First-principles data

[RPBE//rev-vdW-DF2] SiCl3N(CH3)2* → N(CH3)2* + SiCl3* on the Ni/Si-terminated NiSi(010) surface (b < a < c) (remark: a lower path, on which other bonds change too, may exist; only an estimate, as no saddle converged): transition-state energy relative to the gas-phase reactant = 1.16 eV